DFT results

formula & space group & case & method & remark & result \\
\hline
Y$_{4}$Ag$_{3}$Zn & P4/mmm & biaxially strained by +2% in the (001) plane & r2SCAN & - & electronic density of states near the Fermi level (within about 0.2 eV) 0.621 states/eV per atom; strain energy per atom 5.487 meV atom⁻¹; average in-plane stress (tensile positive) 1.950 GPa \\
copper(II) aluminate (CuAl$_{2}$O$_{4}$) & P$\bar{4}$2m & - & PBEsol+SOC & - & electronic density of states near the Fermi level (within about 0.2 eV) 0.511 states/eV per atom; max. atomic spin moment m$_{s}$ 0.583 μ_B; maximum absolute site-resolved orbital moment m$_{orb}$ 0.093 μ_B \\
VNb2Si2C5 & P3m1 & - & r2SCAN & - & electronic density of states near the Fermi level (within about 0.2 eV) 0.526 states/eV per atom \\
MnGa$_{2}$Al$_{6}$ & P$\bar{6}$2m & - & r2SCAN & doubtful & electronic density of states near the Fermi level (within about 0.2 eV) 0.288 states/eV per atom \\
FeIr3 & I4/mmm & - & PBEsol & - & electronic density of states near the Fermi level (within about 0.2 eV) 1.089 states/eV per atom; ⟨v$_{F}$⟩ 3.855 10⁵ m/s; spin polarization near E$_{F}$ 6.65 %; shear modulus (VRH average) 188.1 GPa; Young's modulus (Voigt–Reuss–Hill average) 465.8 GPa; C11 460.9 GPa \\
Zr4MoN5 & R-3m & - & WC & - & electronic density of states near the Fermi level (within about 0.2 eV) 0.457 states/eV per atom \\
Nb$_{8}$Ti & I4/mmm & - & r²SCAN-L & - & electronic density of states near the Fermi level (within about 0.2 eV) 1.586 states/eV per atom \\
Sc$_{3}$GeN & Pm$\bar{3}$m & at 12 GPa & PBEsol & - & electronic density of states near the Fermi level (within about 0.2 eV) 0.504 states/eV per atom \\
HfTi2Cr2N5 & R3m & +1.6% biaxial strain in the (0001) plane & HSE12 & - & electronic density of states near the Fermi level (within about 0.2 eV) 0.131 states/eV per atom; spin polarization near E$_{F}$ -23.74 %; max. atomic spin moment m$_{s}$ 2.627 μ_B; strain energy per atom 9.038 meV atom⁻¹; average in-plane stress (tensile positive) 9.188 GPa \\
Co4NiPt4Cu & Cm & - & r2SCAN & - & electronic density of states near the Fermi level (within about 0.2 eV) 0.814 states/eV per atom; spin polarization near E$_{F}$ -60.42 %; max. atomic spin moment m$_{s}$ 2.150 μ_B \\
La$_{4}$Pb$_{2}$O & I4/mmm & - & LAK & doubtful: the average over energy may be far from the value at the Fermi level itself, and can even change the other way & electronic density of states near the Fermi level (within about 0.2 eV) 1.153 states/eV per atom \\
FePtNi$_{3}$ & Cmcm & - & r2SCAN & - & electronic density of states near the Fermi level (within about 0.2 eV) 0.667 states/eV per atom; spin polarization near E$_{F}$ -64.01 %; max. atomic spin moment m$_{s}$ 3.156 μ_B \\
W$_{3}$Pt & Pm$\bar{3}$n & biaxially strained by +2% in the (001) plane & rSCAN & - & electronic density of states near the Fermi level (within about 0.2 eV) 0.907 states/eV per atom \\
Ta$_{2}$NbGe$_{2}$ & P4/mbm & - & LDA & - & electronic density of states near the Fermi level (within about 0.2 eV) 0.621 states/eV per atom \\
A15 Mo$_{3}$Al & - & - & r2SCAN & doubtful: the average over energy may be far from the value at the Fermi level itself, and can even change the other way & electronic density of states near the Fermi level (within about 0.2 eV) 0.444 states/eV per atom \\
Ru$_{2}$B$_{3}$ & P6$_{3}$/mmc & +2% (11$\bar{2}$0) biaxial strain, out-of-plane dimension fixed & r2SCAN & - & electronic density of states near the Fermi level (within about 0.2 eV) 0.208 states/eV per atom; strain energy per atom 18.32 meV atom⁻¹; average in-plane stress (tensile positive) 15.13 GPa \\
TiRu7 & Fm-3m & on the lattice of TiCo7 & PBEsol & - & electronic density of states near the Fermi level (within about 0.2 eV) 0.739 states/eV per atom \\
Zr$_{2}$CoNi & Amm2 & uniaxially strained by -2% along [001] & r2SCAN & - & electronic density of states near the Fermi level (within about 0.2 eV) 0.826 states/eV per atom; ⟨v$_{F}$⟩ 3.096 10⁵ m/s; strain energy per atom 1.487 meV atom⁻¹; uniaxial stress σ (positive in tension) -1.379 GPa \\
TiCo$_{2}$IrSi$_{5}$ & P3m1 & biaxially strained by +0.5% in the (0001) plane & r2SCAN & - & electronic density of states near the Fermi level (within about 0.2 eV) 0.482 states/eV per atom; strain energy per atom 0.497 meV atom⁻¹; average in-plane stress (tensile positive) 1.308 GPa \\
Cs$_{2}$AgSnBr$_{5}$Cl & I4mm & - & HSE06 & - & electronic density of states near the Fermi level (within about 0.2 eV) 0.135 states/eV per atom; shear modulus (VRH average) 9.58 GPa; Young's modulus (Voigt–Reuss–Hill average) 25.30 GPa; C11 35.45 GPa; C12 19.29 GPa; C13 16.35 GPa \\
Ga$_{2}$B$_{3}$NSb$_{4}$ & R3m & - & BLYP & - & electronic density of states near the Fermi level (within about 0.2 eV) 0.278 states/eV per atom \\
V$_{4}$ZnAlC$_{2}$ & P$\bar{6}$m2 & uniaxial ε_[1$\bar{1}$00] = +3%, ε$_{⊥}$ = 0 & LDA & - & electronic density of states near the Fermi level (within about 0.2 eV) 0.579 states/eV per atom \\
Mg$_{4}$AuCu$_{2}$Al & C2/m & [100]–[010] shear strain: +2.25% & MS-B86bl & - & electronic density of states near the Fermi level (within about 0.2 eV) 0.277 states/eV per atom \\
Ru3NiAl4 & Cmmm & +1.6% uniaxial strain along [001] & PBEsol & - & electronic density of states near the Fermi level (within about 0.2 eV) 0.531 states/eV per atom; strain energy per atom 2.305 meV atom⁻¹; uniaxial stress σ (positive in tension) 3.631 GPa \\